Computed values

- Fm-3m HfN(100) on P-421m BaS3(001): r2SCAN+rVV10 (remark: this method failed a lab check: work of separation) work of separation (WoS) 2.87 J/m^2
- cubic neodymium monotelluride (100)/cubic iron(100) interface: r2SCAN+rVV10 work of separation (WoS) 1.56 J/m^2, closest atomic contact across the interface 2.72 Å, work function of NdTe minus that of Fe -0.784 eV
- cubic copper(100)/cubic terbium arsenide (100) interface: r2SCAN+rVV10 work of separation (WoS) 1.96 J/m^2, closest atomic contact across the interface 2.50 Å, work function of Cu minus that of TbAs 0.591 eV
- tetragonal Ba$_2$OTe(001)/monoclinic zirconium trisulfide (001) interface, fit 2: r2SCAN+rVV10 work of separation (WoS) 0.369 J/m^2, closest atomic contact across the interface 3.58 Å, interface dipole -0.628 eV
- Cmcm NaAlF4(010) on P63mc ZnO(11-20): r2SCAN+rVV10 work of separation (WoS) 0.458 J/m^2, closest atomic contact across the interface 2.26 Å, interface dipole -0.999 eV
- Pm-3m FeRh(100) on P63/mmc Ti(10-10): r2SCAN+rVV10 work of separation (WoS) 5.56 J/m^2, closest atomic contact across the interface 2.38 Å, work function of FeRh minus that of Ti 0.356 eV
- cubic yttrium nitride (100)/tetragonal magnesium antimonate (001) interface: r2SCAN+rVV10 work of separation (WoS) 2.39 J/m^2, closest atomic contact across the interface 2.14 Å, interface dipole -3.10 eV
- Fm-3m KF(100) on F-43m GaN(110): r2SCAN+rVV10 work of separation (WoS) 0.533 J/m^2, closest atomic contact across the interface 1.91 Å, interface dipole -2.68 eV